DFT results

At the PBEsol+DMFT level, Zn2Fe (space group Cmcm) shows a largest lasting moment of a d shell in the paramagnet of 1.681 μB, a largest instantaneous moment of a d shell of 2.226 μB and a mass enhancement of the quasiparticles of 3.882.
According to DFT (LDA), the (11-20) surface of ZrNiSi (space group P63mc) (8.0 Å film) has a work function of 4.4 eV.
At the rVV10 level, the (101) surface plane of ZrSc4Mg (space group P4/mmm) (12.4 Å thick layer) (remark: doubtful: it includes the strain energy of another functional's geometry) shows a surface energy of 1.4 J/m2.
According to DFT-PBEsol, Ba_Sr in AlZn7Sr2 (space group C222) (1-in-6 replacement) has a lattice constant a of 6.043 Å, a lattice constant b of 6.129 Å, a lattice constant c of 10.73 Å, a mean distance from the doped site to its 16 nearest neighbours of 3.412 Å and a change in volume per atom of 1.340 %.
According to DFT-PBEsol, the (100) surface plane of MnBaN3 (space group Cmcm) (6.2 Å thick layer) (remark: doubtful: the cells may differ in a second way, such as a distortion that only some of them made, so their differences needn't come from the stated change) has a density of states within about 0.2 eV of the Fermi level of 0.505 states/eV per atom, a spin polarisation near the Fermi level of -21.07 % and a largest spin moment on one atom of 0.532 μB.
At the r2SCAN+SOC level, the (11-20) surface of Sc4C2SSe (space group P-6m2) (5.2 Å film) shows an electron affinity of 3.5 eV.
According to DFT-r2SCAN, a neutral B interstitial in PdCuSn4 (space group Fmmm) (24-atom cell, from the pure elements) (remark: doubtful) has a formation energy of 2.4 eV.
According to DFT-PBEsol, a (10-10)-oriented slab of Sn2MnY6 (thickness ≈ 14 Å, indices referred to the ordered cell, Pb substituted for the outermost Sn) has a work function of 3.2 eV.
According to CAM-B3LYP, rubidium chloride (space group R3m) has a calculated widest gap near the Fermi level of 8.924 eV and a calculated gap between filled and empty levels of 8.924 eV. When RbCl (rock salt, Fm-3m) is measured, the band gap is 8.5 eV (mostly low-temperature values).
At the DFT-PBEsol level, Cl_O in Zr3O (space group P6322) (1-in-6 replacement) shows a substitution energy of 4.2 eV.
According to r2SCAN+rVV10, the (001) surface plane of monoclinic ferric arsenate (11.0 Å thick layer) (remark: not the ground state; doubtful: it includes the strain energy of another functional's geometry) has a surface energy of 1.6 J/m2.
According to r2SCAN+D3(BJ), a neutral S vacancy (next to 3 Sb) in Bi3SbS3Te3 (space group Cm) (30-atom cell) has a mean outward shift of the defect site's first shell of neighbours of -0.013 Å and a largest shift of a host atom of 0.510 Å.
According to DFT (LDA), a two-dimensional crystal of boron monoselenide (space group Fmm2) (4 ML) has a cleavage energy of 0.1 J/m2.
At the DFT-r2SCAN level, neutral Mn_Ge (site 1 of 3) in MnCu3La2Ge4 (space group P-4m2) (30-atom supercell, elemental reference states) shows a formation energy of 0.7 eV.
According to DFT-r2SCAN, Zr_Ti (site 2 of 3) in Co4MoTi5 (space group P4/mmm) (1-in-20 replacement) has a density of states within about 0.4 eV of the Fermi level of 1.014 states/eV per atom.
According to DFT-r2SCAN, In4Sr3Ge2 (space group C2/m) has a formation energy of -0.6 eV/atom.
At the OFR2 level, Hf substituting for Ta in TaW7 (space group Pm-3) (1 in 8) (remark: doubtful) shows a density of states within about 0.4 eV of the Fermi level of 0.520 states/eV per atom.
According to rVV10, a two-dimensional crystal of ordered PtSe1.5Te0.5 (space group P21/m) (3 ML) has a density of states within about 0.2 eV of the Fermi level of 0.298 states/eV per atom.
At the DFT-HSE06 level, the (111) surface plane of In2Ni6N (space group Fm-3m) (17.3 Å thick layer) shows a calculated band gap of 0.0 eV.
According to DFT-PBEsol, a neutral Cu vacancy in Hf3Cu2Zn3 (space group P-62m) (24-atom cell, from the pure elements) has a formation energy of 1.0 eV.
According to DFT-HSE06, Ti_Ta in IrTa (space group I41/amd) (1-in-18 replacement) has a substitution energy of -0.6 eV.
According to DFT-r2SCAN, Se_N (site 3 of 4) in Zr2Hf5C3N4 (space group Cm) (1-in-12 replacement) has a density of states within about 0.4 eV of the Fermi level of 0.245 states/eV per atom.
At the optPBE-vdW level, Cd_In (site 1 of 3) in In3NAsSb (space group Imm2) (1-in-15 replacement) (remark: doubtful: it includes the strain energy of another functional's geometry) shows a substitution energy of -0.3 eV.
At the DFT-r2SCAN level, Pd4Cr (space group I4/m) (remark: not the ground state) shows a lattice constant a of 6.153 Å, a lattice constant c of 3.918 Å, a density of 10.70 g/cm³, a mean distance to the nearest neighbour of 2.741 Å and a mean distance from Pd to its 12 nearest neighbours of 2.759 Å.